compound; space group; case; functional; remark; result
rutile SnO2; P42/mnm; Y on Sn's site, net spin 2 μB at charge +1 and 1 μB at charge 0; HISS + one-dimensional multiphonon theory with HSE06 coupling; such values missed their lab check badly, and real capture can be far faster; hole capture cross-section σp at room temperature via direct multiphonon emission, defect charge q = 0 before capture 5.5e-15 cm²
Si(100)-(2×1), with one NH2 and one H on each dimer, and every NH2 on the same side of the row; -; band of the Si-N stretch of NH2 bonded to Hf and Si (one mode per cell) at the reacting site after the step N-H* + Hf(NEtMe)4 → N-Hf(NEtMe)3* + HNEtMe, 1.2 nm² cell; PBEsol; "not checked against measurements; the product may have lower forms"; per-cell infrared absorption intensity for light polarized normal to the surface 21 km/mol
the reaction CH2C(O)CHC* → CH2CCHC* + O* on Al-terminated Ni2Al3(10-11); -; -; harmonic transition-state theory on optB88-vdW//rev-vdW-DF2; the same calculation in rev-vdW-DF2 missed its lab check on barriers; "log10 of the forward rate constant in s⁻¹ at 200 °C 0.6; log10 of the forward rate constant in s⁻¹ at 300 °C 2.9; log10 of the forward rate constant in s⁻¹ at 400 °C 4.6; log10 of the site-normalized backward rate constant in s⁻¹ at unit coverages, 300 °C -4.0"
4H-SiC; P63mc; La on C's site, 4H polytype, hexagonal (h) C site, charge +2, 1 unpaired electron, La relaxed off the site, no free-carrier scattering, 1e20 defects/cm³, averaged over directions; HSE06 (partly with r2SCAN force constants) + T-matrix and Boltzmann transport; "the same calculation in r2SCAN missed its lab check on dopants that give free carriers; the defect's scattering is probably a little low; leaves out scattering by the defect's spin or reorientation; from a small supercell, whose images affect the defect strongly"; "lattice thermal conductivity reduction at room temperature 75 %; thermal resistivity increment ΔW (300 K) 6.3 m K/kW"
gallium antimonide-I; -; O_Sb, spin-polarized, total moment 1 μB at charge state 0 and 0 μB at charge state -1, not the lowest-energy structure but a metastable one at charge state -1; HISS; "one charge is never the lowest (negative U); from an extrapolated curve; such barriers missed their lab check, and real ones can be far lower"; classical barrier to hole trapping by the defect in charge state -1, from configuration-coordinate curves 0.08 eV
*SiH3OCH(CH3)2 → *SiH2OCH(CH3)2 + *H on the Si/Ti-terminated Ti5Si3(0001) facet; -; -; r2SCAN+rVV10//rev-vdW-DF2; "the same calculation in rev-vdW-DF2 missed its lab check; the saddle has no imaginary mode on a rigid slab; run without spin, with rev-vdW-DF2's change with spin added; the program warned about an electronic state; the barrier may be too low, as DFT didn't follow the whole path; it probably has a faster way to split; the saddle is mainly another motion than the bond's breaking"; energy of the activated complex relative to the reactant in the gas phase -2.79 eV
zircon (ZrSiO4); -; Re_Zr, atoms exchanged with reservoirs of the pure elements; r2SCAN with HSE06 band edges; not checked against measurements; "formation energy with the Fermi level at midgap 9.49 eV; defect charge state q (EF at midgap) 0.00 e"
non-crystalline In–Ga–Zn oxide with [In]:[Ga]:[Zn] = 1:3:6; -; "hydroxyl's O at interstitial H (charge -1; with two electrons trapped on metals)"; r2SCAN ΔSCF; "a learned potential made the glass; without the cell's charged background, about 0.2 eV higher per unit of positive charge; some sites may ionize in a larger cell; some sites include a lasting rearrangement of the glass; most sites are probably less stable than at charge +1"; "O 1s ⟨ΔEb⟩ over 32 sites (zero at the mean O binding energy of the film without defects) 0.88 eV; Eb(O 1s, lowest of 32 sites) − Eb(O 1s, defect-free film mean) -0.05 eV; XPS binding-energy shift of O 1s from the oxygen average in the defect-free film (highest value among 32 sites) 2.10 eV; ΔBE(O 1s) vs. the defect-free film's O mean, avg. of the 7 sites bonded to 1 Ga + 1 Zn 0.90 eV; ΔBE(O 1s) vs. the defect-free film's O mean, avg. of the 9 sites bonded to 1 Ga + 2 Zn 1.23 eV; ΔBE(O 1s) vs. the defect-free film's O mean, avg. of the 3 sites bonded to 1 In + 2 Zn 0.86 eV"